compound  case  theory  remark  result
amorphous ternary oxide containing indium and gallium in a mole ratio of 2 to 1  Ga atom (bonded to 4 O; 2.55 Å from the defect) at interstitial H (charge +1; as a hydroxyl; nearest metals In at 2.5 Å, Ga at 2.6 Å, In at 2.6 Å, Ga at 2.8 Å and In at 2.8 Å)  LAK on r2SCAN geometries  such values missed their lab check; a learned potential made the glass  ⁷¹Ga quadrupolar coupling constant C_Q 21.0 MHz
low-cristobalite SiO2(101) carrying 4.9 single (Q³) SiOH groups per 100 Å²  reaction O-Ti(OEt)3* + H2O → O-Ti(OH)(OEt)2* + EtOH (co-reactant's ligand exchange; following O-H* + Ti(OEt)4 → O-Ti(OEt)3* + EtOH; the grafted Ti is bonded to one O of the surface), simulation box cross-sectional area: 1.63 nm2  HSE06-D3(BJ)//r2SCAN+rVV10 with a ωB97M-V cluster correction  r2SCAN+rVV10 missed its lab check on barriers  transition-state energy above the adsorbed reactants 0.45 eV; energy of the transition state with respect to the infinitely separated reactants -0.22 eV; reverse barrier from the adsorbed products 0.37 eV; largest energy rise from any state to any later state along the reaction coordinate, including product desorption 1.00 eV
In2O3(111) (bixbyite, Ia-3, clean surface)  etch step *OH + *OH → *O + H2O(g) (H2O forming from OH and a neighbouring OH; once the site has reacted with 2 HBr), simulation box with 1.78 nm² in-plane area  rev-vdW-DF2//r2SCAN+rVV10  not checked against measurements; the initial surface may have a lower form; the product is barely a minimum  reaction energy to the adsorbed final state, before desorption 1.34 eV
amorphous In-Ga-Zn oxide (In:Ga:Zn = 10:1:1)  O atom (neighbours In at 2.00 Å (which has 5 O), In at 2.09 Å (5 O), In at 2.12 Å (6 O)), defect-free, quenched sample 7  r2SCAN ΔSCF  not checked against measurements; a learned potential made the glass  EB(O 1s) − ⟨EB(O 1s, defect-free film)⟩ -0.23 eV